* Pt2Ga3 [P-3m1], (10-10) surface, ending in half a plane of Ga over PtGa: r2SCAN meta-GGA direction-averaged surface stress (tensile positive) 1.3 N/m
* B19 VPt [Pmma], (001) surface, ending in Pt over V: r2SCAN meta-GGA direction-averaged surface stress (tensile positive) 1.0 N/m